Calculated properties

We ran PET-OMat-S (machine-learned potential) on Cs2HgSnTe4 (space group I-42m) and found that its elastic stiffness constant C44 is 3.04 GPa, its Hill-averaged Poisson ratio is 0.322, its longitudinal acoustic velocity (polycrystalline average) is 1.915 km s⁻¹, its aggregate shear-wave velocity V_S is 0.981 km s⁻¹ and its Debye characteristic temperature from elastic data is 93.87 K.
We ran r²SCAN on a neutral B vacancy (V(B)) in PbBa2B6O12 (space group R-3) (relative to the pure elements, supercell of 42 atoms) and found that its defect formation enthalpy ΔH_f is 9.1 eV.
We ran HSE06 on SrBaTe2 (space group R3m) and found that its ΔE_f is -1.9 eV/atom.
We ran r²SCAN on the GaPt3Sc4(11-20) surface (space group R-3m) (9.3 Å thick) and found that its mean nearest-neighbor separation is 2.726 Å, its film thickness t from the outermost nuclear positions is 7.309 Å and its separation of the closest pair of atoms is 2.611 Å.
We ran r²SCAN on In incorporated on the Si sublattice (In(Si)) in CsCl-type RuSi (space group Pm-3m) (1/16 substitution) and found that its cell length a is 2.933 Å, its average nearest-neighbor distance at the 8-coordinate dopant site is 2.631 Å and its ΔV_atom/V_atom is 1.972 %.
We ran LDA on Ta2ZnN4 (space group Fd-3m) and found that its ΔE_f is -1.4 eV/atom.
When AlInZr2 (space group I-4m2) is calculated with PBEsol, the near-Fermi-level density of states (DOS, window half-width ≈ 0.4 eV) is 0.640 states/eV per atom.
We ran HISS on the RuSrGe3(10-10) surface (space group P63/mmc) (10.6 Å thick) (remark: doubtful: it includes the strain energy of another functional's geometry) and found that its surface energy per unit area is 1.3 J m-2.
We ran r²SCAN on Pb incorporated on the Ga sublattice (Pb(Ga)) (site 1 of 3) in Ga4Ni3RhY2 (space group C222) (1/12 substitution) and found that its cell length a is 5.811 Å, its length of lattice vector b is 5.809 Å, its length of lattice vector c is 9.890 Å, its average nearest-neighbor distance at the 4-coordinate dopant site is 2.563 Å and its ΔV_atom/V_atom is 2.205 %.
We ran r²SCAN on Hf incorporated on the Ru sublattice (Hf(Ru)) in tetragonal perovskite RuSrO3 (space group I4/mcm) (1/8 substitution) and found that its near-Fermi-level density of states (DOS, window half-width ≈ 0.4 eV) is 0.248 states/eV per atom, its DOS spin polarization near E_F is -85.97 %, its net μ_spin per cell is 14 μB and its largest local magnetic moment (spin contribution) is 1.351 μB.
We ran MACE-MPA-0 (machine-learned potential) on Al incorporated on the Sn sublattice (Al(Sn)) in SnAg2Mg (space group P4/mmm) (1/8 substitution) and found that its energy of substitution is 0.1 eV.
When the (100) surface of Ti5In2Sb (space group I4/mmm) (8.3 Å film) is calculated with HSE06 (remark: doubtful: it includes the strain energy of another functional's geometry), the surface energy per unit area is 1.5 J m-2.
We ran vdW-DF3-opt1 on AuPdCa2 (space group Cmmm) and found that its near-Fermi-level density of states (DOS, window half-width ≈ 0.4 eV) is 0.448 states/eV per atom.
When N incorporated on the O sublattice (N(O)) in AuO (space group I41/a) (1/16 substitution) is calculated with HSE06, the computed largest spacing between adjacent energy levels near the Fermi level is 1.290 eV, the computed energy of the lowest unoccupied state relative to the highest occupied state is 1.290 eV, the net μ_spin per cell is 1 μB and the largest local magnetic moment (spin contribution) is 0.659 μB.
We ran TM on WU3N8 (space group Pm-3m) (remark: doubtful) and found that its hole effective mass (harmonic mean over directions) is 1.472 mₑ.
When Fe substituting for Cr in CrN (space group I4/m) (1 in 12) is calculated with r²SCAN, the near-Fermi-level density of states (DOS, window half-width ≈ 0.4 eV) is 0.670 states/eV per atom.
We ran LDA on a (001)-oriented film of CuNiTe (approximately 12 Å thick, indexed in the ordered unit cell, with Fe on the outermost Cu sites) and found that its magnetic moment is 0.6 μB per atom.
We ran WC on Sb incorporated on the Sn sublattice (Sb(Sn)) (site 3 of 3) in SnSi3 (space group Pm) (1/6 substitution) and found that its near-Fermi-level density of states (DOS, window half-width ≈ 0.4 eV) is 0.201 states/eV per atom.
When Lu incorporated on the Nb sublattice (Lu(Nb)) in cubic pyrochlore Nb2Ca2O7 (1/8 substitution) is calculated with PBEsol, the cell length a is 10.44 Å, the average nearest-neighbor distance at the 6-coordinate dopant site is 2.157 Å and the ΔV_atom/V_atom is 1.024 %.
We ran PBEsol on a neutral Cd self-interstitial (Cd(i)) in Cd11Eu (space group I41/amd) (24-atom supercell) and found that its largest host-atom relaxation distance is 0.919 Å.
We ran r²SCAN on Ga4CuAg (space group P4/mmm) and found that its cell length a is 4.087 Å and its length of lattice vector c is 6.281 Å.
When Mo substituting for V in Sr3V2O8 (space group R-3m) (1 in 4) is calculated with PBEsol (remark: doubtful: two programs disagree under PBEsol), the largest local magnetic moment (spin contribution) is 0.527 μB.
We ran HISS on Bi4Ni4Zr2Hf (space group Fmm2) and found that its computed largest spacing between adjacent energy levels near the Fermi level is 0.583 eV and its computed energy of the lowest unoccupied state relative to the highest occupied state is 0.583 eV.
When the (0001) surface of VSn2 (space group P6222) (9.7 Å film) is calculated with PBEsol (remark: doubtful), the near-Fermi-level density of states (DOS, window half-width ≈ 0.2 eV) is 0.950 states/eV per atom, the DOS spin polarization near E_F is 13.60 % and the largest local magnetic moment (spin contribution) is 2.196 μB.